Calculations on Ti6PdIn (space group Pm-3) with PBEsol yield a formation energy of -0.26 eV per atom.

With PBEsol, we obtain for Au2 Hf1 Se5 Sr2 (space group #12) a formation energy of -1.11 eV per atom.

With PBEsol, we obtain for Ir1 Mo6 Pt1 (space group #123) an elastic constant C33 of 386.6 GPa, an elastic constant C44 of 167.7 GPa, a Poisson's ratio (Hill average) of 0.325, a longitudinal speed of sound in a polycrystal of 5.817 km/s, a transverse speed of sound in a polycrystal of 2.965 km/s and an elastic Debye temperature of 400.6 K.

Calculations on Ge1 O1 Ti2 (space group #160) with PBEsol (remark: without LO-TO splitting) yield a highest zone-center phonon of 489 cm⁻¹.